With PBEsol on HSE06 geometries, we obtain for Cu on Si's site in Si2N2O (space group Cmc21) (charge -2, spin 1/2, about C1 symmetry, nucleus: O with 1 Si at 1.57 Å and 1 Cu at 1.85 Å, 1.85 Å from the atom with the most spin) a ¹⁷O hyperfine coupling (A_xx + A_yy + A_zz)/3 of -29.3 MHz, a uniaxial hyperfine constant b of the oxygen-17 nucleus (A∥ = a + 2b) of -14.3 MHz, a ¹⁷O NQCC of -3.00 MHz and a site spin magnetisation (Voronoi-cell integration) of 0.087 electrons. Calculations on zirconium-site iron (FeZr) in monoclinic zirconium(IV) oxide (charge -1, spin 5/2, about C1 symmetry, nucleus: O with 3 Zr at 2.14 to 2.30 Å and 1 Fe at 2.17 Å, 2.17 Å from the atom with the most spin) with PBEsol on HSE06 geometries yield a ¹⁷O hyperfine coupling (A_xx + A_yy + A_zz)/3 of -8.29 MHz, a uniaxial hyperfine constant b of the oxygen-17 nucleus (A∥ = a + 2b) of -2.15 MHz, a ¹⁷O NQCC of -1.23 MHz and a site spin magnetisation (Voronoi-cell integration) of 0.092 electrons. With PBEsol on HSE06 geometries, we obtain for an aluminum–hydrogen defect pair (Al_{Si}–Hᵢ) in quartz (silicon(IV) oxide) (space group P3₂21) (charge -1, spin 1/2, about C1 symmetry, nucleus: O with 2 Si at 1.60 to 1.61 Å, 2.34 Å from the atom with the most spin) (remark: this charge is never the stable one) a ¹⁷O hyperfine coupling (A_xx + A_yy + A_zz)/3 of -32.4 MHz, a uniaxial hyperfine constant b of the oxygen-17 nucleus (A∥ = a + 2b) of -4.32 MHz, a ¹⁷O NQCC of -5.30 MHz and a site spin magnetisation (Voronoi-cell integration) of 0.028 electrons. With PBEsol on HSE06 geometries, we obtain for Mg on Hf's site next to a vacancy of O in monoclinic HfO2 (space group P21/c) (charge +1, spin 1/2, on the O site with 3 Hf at a mean 2.08 Å, about C1 symmetry, nucleus: O with 3 Hf at 2.04 to 2.17 Å, 2.58 Å from the atom with the most spin) (remark: this charge is never the stable one) a ¹⁷O hyperfine coupling (A_xx + A_yy + A_zz)/3 of -11.4 MHz, a uniaxial hyperfine constant b of the oxygen-17 nucleus (A∥ = a + 2b) of -17.0 MHz and a site spin magnetisation (Voronoi-cell integration) of 0.108 electrons. With DD-PBE0 on HSE06 geometries, we obtain for an oxygen–vacancy defect pair (OC–VC) in 3C-carborundum (space group F-43m) (3C polytype, charge +1, spin 1/2, about Cs symmetry, nucleus: O with 3 Si at 1.84 to 1.85 Å, part of the defect, 3.72 Å from the atom with the most spin) a ¹⁷O hyperfine coupling (A_xx + A_yy + A_zz)/3 of 3.93 MHz, a uniaxial hyperfine constant b of the oxygen-17 nucleus (A∥ = a + 2b) of 0.19 MHz, a ¹⁷O NQCC of 6.45 MHz and a site spin magnetisation (Voronoi-cell integration) of -0.004 electrons. With DD-PBE0 on HSE06 geometries, we obtain for an oxygen–vacancy defect pair (ON–VN) in beta-trisilicon tetranitride (space group P6₃/m) (charge +1, spin 1/2, on the N site with 3 Si at a mean 1.73 Å and the N site with 3 Si at a mean 1.74 Å, about Cs symmetry, nucleus: O with 2 Si at 1.68 Å, part of the defect, 2.38 Å from the atom with the most spin) (remark: this charge is never the stable one) a ¹⁷O hyperfine coupling (A_xx + A_yy + A_zz)/3 of -37.5 MHz, a uniaxial hyperfine constant b of the oxygen-17 nucleus (A∥ = a + 2b) of -4.05 MHz, a ¹⁷O NQCC of 5.13 MHz and a site spin magnetisation (Voronoi-cell integration) of 0.037 electrons. With hybrid DFT (HSE06), we obtain for a silicon–hydrogen defect pair (Si_{Al}–Hᵢ) in α-aluminum(III) oxide (space group R-3c) (charge +1, spin 1/2, about C1 symmetry, nucleus: O with 4 Al at 1.86 to 1.99 Å and 1 H at 2.02 Å, 2.02 Å from the atom with the most spin) (remark: this charge is never the stable one) a ¹⁷O hyperfine coupling (A_xx + A_yy + A_zz)/3 of -42.9 MHz, a uniaxial hyperfine constant b of the oxygen-17 nucleus (A∥ = a + 2b) of -10.5 MHz, a ¹⁷O NQCC of 2.20 MHz, an electric field gradient asymmetry parameter of 0.55, a site spin magnetisation (Voronoi-cell integration) of 0.057 electrons and an atomic s spin population ρ_s (PAW sphere) of 0.005 electrons. With DD-PBE0 on HSE06 geometries, we obtain for Fe on Ga's site in beta-Ga2O3 (space group C2/m) (charge +1, spin 2, on the Ga site with 6 O at a mean 2.00 Å, about C1 symmetry, nucleus: O with 1 Fe at 1.87 Å and 2 Ga at 1.88 Å, 1.87 Å from the atom with the most spin) (remark: the ground state is unsure) a ¹⁷O hyperfine coupling (A_xx + A_yy + A_zz)/3 of -7.46 MHz, a uniaxial hyperfine constant b of the oxygen-17 nucleus (A∥ = a + 2b) of -2.56 MHz, a ¹⁷O NQCC of 6.84 MHz and a site spin magnetisation (Voronoi-cell integration) of 0.045 electrons. Calculations on La on Zr's site in HfZrO4 (space group Pc) (polar orthorhombic phase, Hf and Zr in alternate (001) planes, charge 0, spin 1/2, about C1 symmetry, nucleus: O with 1 O at 2.08 Å, 2 Hf at 2.19 to 2.34 Å and 2 Zr at 2.21 to 2.27 Å, 2.08 Å from the atom with the most spin) with hybrid DFT (HSE06) (remark: a lower, rearranged state exists) yield a ¹⁷O hyperfine coupling (A_xx + A_yy + A_zz)/3 of -73.4 MHz, a uniaxial hyperfine constant b of the oxygen-17 nucleus (A∥ = a + 2b) of -65.3 MHz, a ¹⁷O NQCC of -6.39 MHz, an electric field gradient asymmetry parameter of 0.20, a site spin magnetisation (Voronoi-cell integration) of 0.399 electrons and an atomic s spin population ρ_s (PAW sphere) of 0.012 electrons. Calculations on a silicon antisite on the hafnium site (SiHf) in hafnon (hafnium(IV) silicate) (charge +1, spin 1/2, about C1 symmetry, nucleus: O with 2 Si at 1.69 to 1.79 Å and 1 Hf at 2.52 Å, 2.64 Å from the atom with the most spin) with hybrid DFT (HSE06) (remark: a lower, rearranged state exists) yield a ¹⁷O hyperfine coupling (A_xx + A_yy + A_zz)/3 of -8.67 MHz, a uniaxial hyperfine constant b of the oxygen-17 nucleus (A∥ = a + 2b) of -4.64 MHz, a ¹⁷O NQCC of -6.38 MHz, an electric field gradient asymmetry parameter of 0.86, a site spin magnetisation (Voronoi-cell integration) of 0.024 electrons and an atomic s spin population ρ_s (PAW sphere) of 0.001 electrons. Calculations on a nitrogen–vacancy defect pair (NO–VZn) in monoclinic indium gallium zinc oxide (space group P2/m) (Ga and Zn ordered in rows, charge -2, spin 1/2, on the O site with 2 Ga and 2 Zn at a mean 2.03 Å, about Cs symmetry, nucleus: O with 2 Ga at 1.81 to 1.97 Å and 1 Zn at 1.91 Å, 2.84 Å from the atom with the most spin, mean of 2 alike) with DD-PBE0 on HSE06 geometries yield a ¹⁷O hyperfine coupling (A_xx + A_yy + A_zz)/3 of -10.0 MHz, a uniaxial hyperfine constant b of the oxygen-17 nucleus (A∥ = a + 2b) of -3.44 MHz, a ¹⁷O NQCC of 4.32 MHz and a site spin magnetisation (Voronoi-cell integration) of 0.018 electrons. Calculations on C on La's site in hexagonal La2O3 (space group P-3m1) (charge +3, spin 1, about C1 symmetry, nucleus: O with 1 C at 1.28 Å and 3 La at 2.67 to 3.18 Å, 3.13 Å from the atom with the most spin) with r2SCAN on HSE06 geometries (remark: a lower, rearranged state exists; not fully relaxed; in a test radical the isotropic part was over 25% off the all-electron value) yield a ¹⁷O hyperfine coupling (A_xx + A_yy + A_zz)/3 of -9.57 MHz and a uniaxial hyperfine constant b of the oxygen-17 nucleus (A∥ = a + 2b) of -4.67 MHz. Calculations on Al on Ge's site in rutile GeO2 (space group P42/mnm) (charge 0, spin 1/2, about Cs symmetry, nucleus: O with 1 Al at 1.97 Å and 2 Ge at 1.98 to 2.02 Å, with the most spin) with DD-PBE0 on HSE06 geometries yield a ¹⁷O hyperfine coupling (A_xx + A_yy + A_zz)/3 of -53.8 MHz, a uniaxial hyperfine constant b of the oxygen-17 nucleus (A∥ = a + 2b) of -121 MHz, a ¹⁷O NQCC of -11.1 MHz and a site spin magnetisation (Voronoi-cell integration) of 0.790 electrons. Calculations on oxygen-site carbon (CO) in magnesium monoxide (charge +2, spin 1, about C2v symmetry, nucleus: O with 1 C at 1.39 Å and 4 Mg at 1.96 to 2.38 Å, 1.39 Å from the atom with the most spin) with r2SCAN on HSE06 geometries (remark: this charge is never the stable one; in a test radical the isotropic part was over 25% off the all-electron value) yield a ¹⁷O hyperfine coupling (A_xx + A_yy + A_zz)/3 of -24.2 MHz and a uniaxial hyperfine constant b of the oxygen-17 nucleus (A∥ = a + 2b) of 10.6 MHz. Calculations on a tin–vacancy defect pair (SnIn–VIn) in bixbyite diindium trioxide (space group Ia-3) (charge -1, spin 1/2, on the In site with 6 O at a mean 2.18 Å and the In site with 6 O at a mean 2.19 Å, about C1 symmetry, nucleus: O with 3 In at 2.10 to 2.13 Å, 3.04 Å from the atom with the most spin) with DD-PBE0 on HSE06 geometries (remark: this charge is never the stable one) yield a ¹⁷O hyperfine coupling (A_xx + A_yy + A_zz)/3 of -9.67 MHz, a uniaxial hyperfine constant b of the oxygen-17 nucleus (A∥ = a + 2b) of -7.12 MHz, a ¹⁷O NQCC of 3.01 MHz and a site spin magnetisation (Voronoi-cell integration) of 0.041 electrons. Calculations on a titanium-site vacancy (VTi) in anatase (titanium(IV) oxide) (charge 0, spin 1, about C1 symmetry, nucleus: O with 1 O at 1.21 Å and 2 Ti at 2.47 to 2.69 Å, 1.21 Å from the atom with the most spin) with hybrid DFT (HSE06) (remark: the state is in doubt) yield a ¹⁷O hyperfine coupling (A_xx + A_yy + A_zz)/3 of -38.1 MHz, a uniaxial hyperfine constant b of the oxygen-17 nucleus (A∥ = a + 2b) of 42.1 MHz, a ¹⁷O NQCC of -9.12 MHz, an electric field gradient asymmetry parameter of 0.04, a site spin magnetisation (Voronoi-cell integration) of 0.894 electrons and an atomic s spin population ρ_s (PAW sphere) of 0.014 electrons.